Calculated properties

An O monovacancy next to substitutional Al on the Si site (VO–AlSi) in orthorhombic disilicon dinitride oxide (space group Cmc21) (charge 0, spin 1/2, about C1 symmetry, nucleus: N with 3 Si at 1.71 to 1.74 Å, 1.71 Å from the atom with the most spin, the 2nd highest in isotropic coupling's size of 3 such) was studied in HSE06 (remark: this charge is never the stable one), where its ¹⁴N HFC principal value Aii (lowest in magnitude) equals 14.4 MHz, its nitrogen-14 hyperfine interaction tensor eigenvalue with the middle absolute value equals 14.7 MHz, its largest-magnitude principal value of the ¹⁴N hyperfine tensor equals 26.2 MHz and its core-polarization correction to the ¹⁴N Fermi-contact hyperfine coupling equals -3.55 MHz.

Substitutional C on the Si site (CSi) in beta-trisilicon tetranitride (charge +1, spin 1/2, about Cs symmetry, nucleus: N with 3 Si at 1.73 to 1.75 Å, 2.77 Å from the atom with the most spin, mean of 2 alike) was studied in HSE06, where its ¹⁴N HFC principal value Aii (lowest in magnitude) equals 2.59 MHz, its nitrogen-14 hyperfine interaction tensor eigenvalue with the middle absolute value equals 2.60 MHz, its largest-magnitude principal value of the ¹⁴N hyperfine tensor equals 14.3 MHz and its core-polarization correction to the ¹⁴N Fermi-contact hyperfine coupling equals -3.71 MHz.

Within HSE06, a N monovacancy next to substitutional O on the N site (VN–ON) in aluminium nitride (charge -1, spin 1/2, about Cs symmetry, nucleus: N with 4 Al at 1.88 to 2.01 Å, 2.01 Å from the atom with the most spin, mean of 2 alike) is found to have a ¹⁴N HFC principal value Aii (lowest in magnitude) of 17.9 MHz, a nitrogen-14 hyperfine interaction tensor eigenvalue with the middle absolute value of 18.0 MHz, a largest-magnitude principal value of the ¹⁴N hyperfine tensor of 22.7 MHz and a core-polarization correction to the ¹⁴N Fermi-contact hyperfine coupling of -1.15 MHz.